DFT results

Calculations on RbLa3F10 in No. 225 with r2SCAN yield a formation energy of -4.3 eV per atom.
Calculations on GdNi9In2 in P4/mbm with r2SCAN yield a formation energy of -0.2 eV per atom.
Calculations on C11H12ClNO4S in P-1 with r²SCAN+rVV10 yield a formation energy of -0.2 eV per atom.
With r2SCAN, we obtain for CdCrPuO6 in P-31c a formation energy of -2.1 eV per atom.
Calculations on Sc2Zr2Ir3 in No. 166 with r2SCAN yield a formation energy of -1.0 eV per atom.
With r2SCAN, we obtain for CoPt2 in No. 141 a formation energy of -0.1 eV per atom.
With r2SCAN, we obtain for Mg2Cu6Sb5 in No. 139 a formation energy of 0.1 eV per atom.
Calculations on YPdGa in No. 189 with r2SCAN yield a formation energy of -0.9 eV per atom.
With r2SCAN, we obtain for TaFeAs in No. 216 a formation energy of -0.4 eV per atom.
With r2SCAN, we obtain for Zr6FeAl2 in P-62m a formation energy of -0.3 eV per atom.
Calculations on La8In3 in No. 12 with r2SCAN yield a formation energy of -0.4 eV per atom.
With r2SCAN, we obtain for Ba2Zn3In5 in No. 115 a formation energy of -0.4 eV per atom.
With r²SCAN+rVV10, we obtain for C8H10BrNO in P-1 a formation energy of -0.2 eV per atom.
With r2SCAN, we obtain for Ti4InAlC2 in P-6m2 a formation energy of -0.8 eV per atom.
Calculations on CaMn6Ge6 in No. 71 with r2SCAN yield a formation energy of -0.2 eV per atom.
With r2SCAN, we obtain for SrIn6Sn2 in No. 164 a formation energy of -0.2 eV per atom.